Formula  Method  Initial-state W-O bond length for the ligand that is lost [Å]  Wiberg-Mayer bond order to the leaving group (total)  Relaxed stretching force constant of the bond being broken [N/m]  Bader charge of the leaving ligand in the reactant [e]  Electronic dissociation energy to unrelaxed fragments [kJ/mol]
gas-phase reaction WO3 → WO2 + O  PBE0-D3(BJ)  1.710  1.78  847  -0.90  595